Q: What does DFT (r2SCAN) give for a near-interface C vacancy, SiO<sub>2</sub> on the polar faces of 4H SiC, model no. 3 (3.2 Å inside 4H-SiC from interface 2, where its C face (000-1) meets SiO<sub>2</sub>, site bonded to 4 Si) (remark: one site in one model; a metastable level in HSE06; a nearby site is lower; a lower state of another sort isn't counted; the same calculation in HSE06 missed its lab check)?
A: The +2/+1 trap level above the valence band edge of 4H-SiC is 0.88 eV.